First-principles data

As measured, AgBiSe2 (P-3m1) has a density of 7.95 g/cm³ (300 K, X-ray density). Within r²SCAN, AgBiSe2 (Fd-3m) is found to have a theoretical density of 7.91 g/cm^3, an E_hull (compound itself excluded from the hull) of 0 meV atom⁻¹ and a cohesion energy of 2.87 eV atom⁻¹.

Within r2SCAN+rVV10, Rb2SbBrCl4 (Cm) is found to have a theoretical density of 3.33 g/cm^3, an E_hull (compound itself excluded from the hull) of 20 meV atom⁻¹ and a cohesion energy of 3.03 eV atom⁻¹.

Within r2SCAN+rVV10, KZr2Se6 (Immm) is found to have a theoretical density of 5.24 g/cm^3, an E_hull (compound itself excluded from the hull) of -13 meV atom⁻¹, a cohesion energy of 4.60 eV atom⁻¹ and a D(EF) of 0.08 per eV per atom.

NaTmO2 (C2/c) was studied in r²SCAN, where its theoretical density equals 7.21 g/cm^3 and its E_hull (compound itself excluded from the hull) equals -136 meV atom⁻¹.

Within r2SCAN+rVV10, AuIn2SnP3 (P3m1) is found to have a theoretical density of 5.68 g/cm^3 and a cohesion energy of 3.48 eV atom⁻¹.

TiVMo2O6 (R3) was studied in r2SCAN+U+rVV10, where its theoretical density equals 5.79 g/cm^3.

Within GGA-PBEsol, Sc3Zr3FeSb2 (P-62m) is found to have a theoretical density of 6.26 g/cm^3 and a D(EF) of 1.59 per eV per atom.

Within r2SCAN+rVV10, cubic perovskite RbHgF3 is found to have a theoretical density of 6.19 g/cm^3, an E_hull (compound itself excluded from the hull) of 14 meV atom⁻¹ and a cohesion energy of 3.04 eV atom⁻¹.

W3P (I-42m) was studied in r²SCAN, where its theoretical density equals 16.63 g/cm^3, its cohesion energy equals 6.93 eV atom⁻¹ and its D(EF) equals 0.57 per eV per atom.

Within GGA-PBE, MnPt3Si (P4/nmm) is found to have a theoretical density of 14.47 g/cm^3, an E_hull (compound itself excluded from the hull) of 15 meV atom⁻¹, a cohesion energy of 5.62 eV atom⁻¹ and a D(EF) of 0.31 per eV per atom.

SrNb3O6 (P6_322) (without spin polarization) was studied in r²SCAN, where its theoretical density equals 5.37 g/cm^3, its cohesion energy equals 6.66 eV atom⁻¹ and its D(EF) equals 0.286 per eV per atom.

Within r2SCAN+rVV10, Na(H2SO4)(HSO4) (P1) is found to have a theoretical density of 2.28 g/cm^3, an E_hull (compound itself excluded from the hull) of 22 meV atom⁻¹ and a cohesion energy of 4.07 eV atom⁻¹.